Calculated properties

When SiO2 (amorphous) is measured, the ionisation energy is 9.4 eV.
Q: What does PBE+D3(BJ) give for the (110) facet of orthorhombic tridymite (silica) in C2221, orthorhombic (slab thickness = 4.4 Å)?
A: The ionization potential (IP) is 8.47 eV.

Q: What does r²SCAN give for the point defect Cu_Ir in C15 YIr2 in Fd-3m, cubic (1 out of 16)?
A: The D(E) averaged from about 0.4 eV below to about 0.4 eV above E_F is 0.646 states/eV per atom.

Task: estimate the PBE+D3(BJ) result for the neutral point defect V_Te (next to 3 Sb) in BiSb3S3Te3 in Cm, monoclinic (calculated in a cell of 30 atoms).
Answer: mean outward displacement of first-shell atoms from the defect site -0.247 Å and maximum atomic displacement in the host lattice 0.403 Å

Task: estimate the HSE06@PBE result for the (001) surface of Na4SnS4 in P-421c (10.5 Å film).
Answer: electron affinity (EA) 3.61 eV